DFT results

[detailed balance with unit sticking on optB88-vdW//rev-vdW-DF2] adsorbed AlH2(CH2CHCH2) on Al-terminated NiAl(100) (remark: the same calculation in rev-vdW-DF2 missed its lab check on binding energies; some starts fell apart, so it may be short-lived): log10 of the rate constant for desorption in s⁻¹ at 200 °C = -15.6, log10 of the rate constant for desorption in s⁻¹ at 300 °C = -9.5, log10 of the rate constant for desorption in s⁻¹ at 400 °C = -5.3